First-principles data

1. MgRu2O8 in P1: r2SCAN+rVV10 electron band mass 5.20 m₀